rev-vdW-DF2 gives an ordered monolayer of the carboxylic acid C12H24O2 (R-COOH → RCOO* + ½ H2, R = undecyl) on bare W(110) (3.54 molecules per nm², 1 per cell) (remark: a carboxylate has bent over, and binds through its carbon too) a n(gauche) for the tail bonds of 0 per cell, a ⟨N_bonds⟩ (molecule–surface) of 6 per molecule, a bond length ⟨r(O_mol–W_surf)⟩ of 2.19 Å and a bond length ⟨r(C_mol–W_surf)⟩ of 2.46 Å.
rev-vdW-DF2 gives an ordered monolayer of the alcohol C12H26O (R-OH → RO* + H*, R = dodecyl, H* on a surface anion) on bare monoclinic HfO2(-111) (2.29 molecules per nm², 1 per cell) a n(gauche) for the tail bonds of 0 per cell, a ⟨N_bonds⟩ (molecule–surface) of 1 per molecule and an adsorbate–surface O–Hf bond length of 2.02 Å.
rev-vdW-DF2 predicts that an ordered monolayer of the carboxylic acid C19H38O2 (R-COOH → RCOO* + ½ H2, R = octadecyl) on clean copper (111) surface (molecular coverage 5.21 nm⁻², 2 per periodic cell) has a n(gauche) for the tail bonds of 0 per cell, a ⟨N_bonds⟩ (molecule–surface) of 2 per molecule and a bond length ⟨r(O_mol–Cu_surf)⟩ of 2.01 Å.
rev-vdW-DF2 predicts that an ordered monolayer of the phosphonic acid C8H19O3P (R-PO(OH)2 → RPO3* + H2, R = octyl) on clean cobalt (0001) surface (molecular coverage 4.76 nm⁻², 1 per periodic cell) has a n(gauche) for the tail bonds of 0 per cell, a ⟨N_bonds⟩ (molecule–surface) of 6 per molecule and a bond length ⟨r(O_mol–Co_surf)⟩ of 2.10 Å.
rev-vdW-DF2 gives an ordered monolayer of the amine C10H6F17N (R-NH2 → RNH2*, R = 1H,1H,2H,2H-perfluorodecyl) on bare monoclinic WO3(001) (1.84 molecules per nm², 1 per cell) a n(gauche) for the tail bonds of 0 per cell, a ⟨N_bonds⟩ (molecule–surface) of 1 per molecule and an adsorbate–surface N–W bond length of 2.36 Å.
rev-vdW-DF2 predicts that an ordered monolayer of the carboxylic acid C19H38O2 (R-COOH → RCOO* + ½ H2, R = octadecyl) on bare Ir(111) (4.49 molecules per nm², 2 per cell) has a n(gauche) for the tail bonds of 0 per cell, a ⟨N_bonds⟩ (molecule–surface) of 2 per molecule and a bond length ⟨r(O_mol–Ir_surf)⟩ of 2.11 Å.
rev-vdW-DF2 predicts that an ordered monolayer of the amine C8H19N (R-NH2 → RNH2*, R = octyl) on bare Mo(110) (4.09 molecules per nm², 2 per cell) has a n(gauche) for the tail bonds of 0 per cell, a ⟨N_bonds⟩ (molecule–surface) of 1 per molecule and a bond length ⟨r(N_mol–Mo_surf)⟩ of 2.33 Å.
rev-vdW-DF2 gives an ordered monolayer of the alkene C13H26 (Si-H* + R-CH=CH2 → Si-CH2CH2R*, R = undecyl) on H:Si(100)-(2×1) with one Si–H bond per dimer atom (molecular coverage 3.38 nm⁻², 2 per periodic cell) a n(gauche) for the tail bonds of 0 per cell, a ⟨N_bonds⟩ (molecule–surface) of 1 per molecule and a bond length ⟨r(C_mol–Si_surf)⟩ of 1.92 Å.
rev-vdW-DF2 predicts that an ordered monolayer of the carboxylic acid C19H38O2 (R-COOH → RCOO* + H*, R = octadecyl, H* on a surface anion) on TiO₂(101) (anatase, clean surface) (molecular coverage 5.17 nm⁻², 2 per periodic cell) has a n(gauche) for the tail bonds of 0 per cell, a ⟨N_bonds⟩ (molecule–surface) of 1 per molecule and a bond length ⟨r(O_mol–Ti_surf)⟩ of 1.96 Å.
rev-vdW-DF2 predicts that an ordered monolayer of the thiol C18H38S (R-SH → RS* + H*, R = octadecyl, H* on a surface anion) on clean GaN(101̄0) surface (molecular coverage 2.43 nm⁻², 2 per periodic cell) has a n(gauche) for the tail bonds of 0 per cell, a ⟨N_bonds⟩ (molecule–surface) of 1.5 per molecule and a bond length ⟨r(S_mol–Ga_surf)⟩ of 2.43 Å.
rev-vdW-DF2 predicts that an ordered monolayer of the silanetriol C4H12O3Si (O-H* + R-Si(OH)3 → O-Si(OH)2R* + H2O, R = butyl) on hydroxylated α-quartz SiO₂(0001) (9.7 geminal silanols/nm²) (molecular coverage 4.87 nm⁻², 1 per periodic cell) (remark: the silanes aren't cross-linked; includes a rearrangement of the surface) has a n(gauche) for the tail bonds of 0 per cell, a ⟨N_bonds⟩ (molecule–surface) of 1 per molecule and an adsorbate–surface Si–O bond length of 1.64 Å.
rev-vdW-DF2 predicts that an ordered monolayer of the carboxylic acid C12H24O3 (R-COOH → RCOO* + H*, R = 11-hydroxyundecyl, H* on a surface anion) on clean Cu₂O(111) surface (molecular coverage 3.23 nm⁻², 1 per periodic cell) (remark: a non-stoichiometric surface may be more stable; protons moved, so the layer isn't quite the equation's product; includes a rearrangement of the surface) has a n(gauche) for the tail bonds of 0 per cell, a ⟨N_bonds⟩ (molecule–surface) of 1 per molecule and an adsorbate–surface O–Cu bond length of 1.86 Å.
rev-vdW-DF2 gives an ordered monolayer of the carboxylic acid C19H38O2 (R-COOH → RCOO* + ½ H2, R = octadecyl) on clean gold (111) surface (molecular coverage 5.49 nm⁻², 2 per periodic cell) (remark: without the herringbone reconstruction) a n(gauche) for the tail bonds of 0 per cell, a ⟨N_bonds⟩ (molecule–surface) of 2 per molecule and a bond length ⟨r(O_mol–Au_surf)⟩ of 2.23 Å.
rev-vdW-DF2 gives an ordered monolayer of the phosphonic acid C11H23O3P (R-PO(OH)2 → RPO3H* + H*, R = undec-10-enyl, H* on a surface anion) on alpha-phase Al₂O₃ with a clean exposed (0001) plane (molecular coverage 5.11 nm⁻², 1 per periodic cell) (remark: protons moved, so the layer isn't quite the equation's product; includes a rearrangement of the surface) a n(gauche) for the tail bonds of 0 per cell, a ⟨N_bonds⟩ (molecule–surface) of 3 per molecule and a bond length ⟨r(O_mol–Al_surf)⟩ of 1.84 Å.
rev-vdW-DF2 gives an ordered monolayer of the carboxylic acid C9H18O2 (R-COOH → RCOO* + ½ H2, R = octyl) on clean TiN(100) surface (molecular coverage 4.48 nm⁻², 2 per periodic cell) a n(gauche) for the tail bonds of 0 per cell, a ⟨N_bonds⟩ (molecule–surface) of 2 per molecule and a bond length ⟨r(O_mol–Ti_surf)⟩ of 2.07 Å.
rev-vdW-DF2 gives an ordered monolayer of the thiol C8H18S (R-SH → RS* + ½ H2, R = octyl) on clean ruthenium (0001) surface (molecular coverage 3.97 nm⁻², 1 per periodic cell) a n(gauche) for the tail bonds of 0 per cell, a ⟨N_bonds⟩ (molecule–surface) of 3 per molecule and a bond length ⟨r(S_mol–Ru_surf)⟩ of 2.35 Å.